- AuCl (I41/amd), Au vacancy, in equilibrium with the phases into which the crystal would decompose: r2SCAN+rVV10 with HSE06 band edges (remark: further charges may be stable) formation energy ΔEf with the Fermi level at the center of the bandgap -0.20 eV